{"formula": "4H-SiC", "sg": "P63mc", "case": "interstitial Au", "xc": "HSE06", "shortest Au–C bond length, q = +1 [Å]": 1.95, "shortest Au–C bond length, q = -1 [Å]": 2.05}
{"formula": "C", "sg": "Fd-3m", "case": "interstitial gold", "xc": "HSE06", "remark": "the guest may have taken a host atom's site", "shortest Au–C bond length, q = +2 [Å]": 1.90, "shortest Au–C bond length, q = +1 [Å]": 1.90, "shortest Au–C bond length, q = 0 [Å]": 1.87, "shortest Au–C bond length, q = -1 [Å]": 1.87}